DFT results

Formula, Symmetry, Theory, Volume per atom [Å3/atom]
CsAlTe3, P2_1/c, r2SCAN+rVV10, 39
Nb2PdAu, Cmmm, r²SCAN, 17